Simulation summary

formula; system; functional; remark; median site-energy offset above the most stable site, excluding it [eV]
one additional C atom incorporated in an amorphous WN matrix; average over simulation cells; r²SCAN on a learned potential's geometries; "a learned potential made the glass; too high, as those sites weren't relaxed in DFT"; 3.07
an extra S atom in amorphous Ti37Al27C36; mean over cells; r²SCAN on a learned potential's geometries; "a learned potential made the glass; too high, as those sites weren't relaxed in DFT"; 2.85
one additional O atom incorporated in an amorphous Ta39Al14N47 matrix; average over simulation cells; r²SCAN on a learned potential's geometries; "a learned potential made the glass; too high, as those sites weren't relaxed in DFT"; 2.35